{"compound": "Hf4CNS2", "space_group": "#162", "method": "MACE-MPA-0 (machine-learned potential)", "isotropic shear modulus μ (Hill approximation) [GPa]": 101.2, "Hill-averaged Young's modulus [GPa]": 253.8, "highest Gamma-point phonon wavenumber of the calculated cell [cm⁻¹]": 512.5, "relative energy E_rel (reference: P-3m1 ordering) [meV atom⁻¹]": -11.41}
{"compound": "HfZr2VO8", "space_group": "Amm2", "method": "HSE", "computed band gap [eV]": 2.29}
{"compound": "HfPbCO", "space_group": "#156", "system": "under 3 GPa", "method": "rev-vdW-DF2", "cell parameter a [Å]": 3.590, "c-axis length [Å]": 6.425, "ρ [g/cc]": 9.582, "average nearest-neighbor distance ⟨dNN⟩ [Å]": 2.149, "shortest O–X distance (X in the first shell) [Å]": 1.982, "maximum first-shell O–neighbour separation r_max [Å]": 1.982}
{"compound": "NbFeCaPbO6", "space_group": "#216", "method": "GGA-PBE", "remark": "not the ground state; doubtful", "electronic DOS in a window of about ±0.2 eV centered on the Fermi energy [states/eV per atom]": 0.589, "spin polarization around the Fermi energy [%]": -58.79}
{"compound": "TaAlO4", "space_group": "#115", "system": "fixed ScTaO4 cell", "method": "GGA-PBE", "computed minimum direct energy gap [eV]": 2.538}
{"compound": "4H hexagonal Ag", "system": "initial structure: P63/mmc", "method": "revPBE", "electronic DOS in a window of about ±0.2 eV centered on the Fermi energy [states/eV per atom]": 0.284, "energy relative to fcc [meV atom⁻¹]": 3.09}
{"compound": "CdAu2Pd4Li", "space_group": "#47", "method": "GGA-PBEsol", "electronic DOS in a window of about ±0.2 eV centered on the Fermi energy [states/eV per atom]": 0.409}
{"compound": "fcc Ni", "method": "GGA-PBEsol", "magnetic moment [μ_B/atom]": 0.62, "expt.": "saturation moment per atom 0.6 μB (fcc)"}
{"compound": "CsSnClI2", "space_group": "Pmmm", "system": "-1% uniaxial strain along [010]", "method": "GW (G0W0@PBE)", "computed minimum direct energy gap [eV]": 2.694}
{"compound": "Ni6BAs2", "space_group": "#189", "method": "DFT-LDA", "lowest zone-centre optic mode frequency (negative when imaginary) [cm⁻¹]": 144.3}
{"compound": "P2Se3", "space_group": "#62", "method": "DFT-LDA", "remark": "doubtful: it includes the strain energy of another functional's geometry", "formation enthalpy [eV per atom]": 0.01}
{"compound": "Ni3AgCs2F12", "space_group": "#166", "method": "r²SCAN", "magnetic moment [μ_B/atom]": 0.17}
{"compound": "BaSrTi2O6", "space_group": "Fm-3m", "system": "+1.2% biaxial strain in the (110) plane", "method": "DFT-LDA", "volume per atom [Å^3/atom]": 12.1}
{"compound": "SnPbSSe", "space_group": "#25", "system": "[100]–[010] shear strain: +1.2%", "method": "GGA-PBEsol", "remark": "doubtful", "strain-induced change in total energy [meV atom⁻¹]": 0.124, "shear stress σs [GPa]": 0.137}
{"compound": "Ga2Sr", "space_group": "#191", "method": "PET-MAD-S 1.6 (machine-learned potential)", "formation enthalpy [eV per atom]": -0.62}
{"compound": "Ru3NbZr2Si3", "space_group": "#38", "system": "[010] axis strained uniaxially by -2%", "method": "GGA-PBE", "electronic DOS in a window of about ±0.2 eV centered on the Fermi energy [states/eV per atom]": 0.591}
{"compound": "WS3", "space_group": "#221", "method": "RPBE", "density of states at the Fermi level [states/eV per atom]": 0.631}
{"compound": "In6Ag4Rb", "space_group": "#187", "system": "under 8 GPa", "method": "GGA-PBEsol", "electronic DOS in a window of about ±0.4 eV centered on the Fermi energy [states/eV per atom]": 0.295}
{"compound": "Sn2Mo3Hf3", "space_group": "#155", "method": "MS2", "remark": "doubtful: it includes the strain energy of another functional's geometry", "formation enthalpy [eV per atom]": -0.19}
{"compound": "rutile GeO2", "space_group": "P42/mnm", "system": "+1.5% uniaxial strain along [001]", "method": "GGA-PBEsol", "remark": "without LO-TO splitting", "top zone-centre optical mode [cm⁻¹]": 814, "expt.": "unstrained GeO2 (rutile, P42/mnm): highest zone-centre phonon 870 cm⁻¹ (B2g Raman)"}
{"compound": "BaSrZr2O6", "space_group": "Fm-3m", "method": "PW91", "formation enthalpy [eV per atom]": -3.52}
{"compound": "MoHfTaC3", "space_group": "#156", "system": "fixed TaWMoC3 cell", "method": "GGA-PBE", "electronic DOS in a window of about ±0.2 eV centered on the Fermi energy [states/eV per atom]": 0.381}
{"compound": "ZnTi4GeC2", "space_group": "#187", "method": "GGA-PBEsol", "electronic DOS in a window of about ±0.2 eV centered on the Fermi energy [states/eV per atom]": 0.507}
{"compound": "CoAgCaAs2", "space_group": "#119", "system": "(001) in-plane biaxial strain of -1%", "method": "GGA-PBE", "electronic DOS in a window of about ±0.4 eV centered on the Fermi energy [states/eV per atom]": 0.689, "maximum local spin moment [μB]": 1.321, "strain-induced change in total energy [meV atom⁻¹]": 0.601, "average in-plane normal stress (+ tensile, − compressive) [GPa]": -0.460}